Calculated properties

According to PBE, rhombohedral GaInPSb (No. 160) has a c44 of 25.56 GPa.

At the SevenNet-0 (machine-learned potential) level, Hg3SSe2 (I-4m2) shows a c44 of 13.46 GPa, a ν_VRH of 0.394, a longitudinal wave speed c_L in a polycrystal of 2.768 km s⁻¹, a transverse acoustic velocity v_T in polycrystalline form of 1.158 km s⁻¹ and a θ_D from the mean sound velocity of 126.2 K.

At the PET-OMat-S (machine-learned potential) level, hexagonal MoTi4N5 (No. 187) shows a c44 of 152.4 GPa.

At the SevenNet-l3i5 (machine-learned potential) level, GePbCSn (P3m1) shows a c44 of 6.93 GPa, a ν_VRH of 0.372, a longitudinal wave speed c_L in a polycrystal of 3.043 km s⁻¹, a transverse acoustic velocity v_T in polycrystalline form of 1.375 km s⁻¹ and a θ_D from the mean sound velocity of 162.8 K.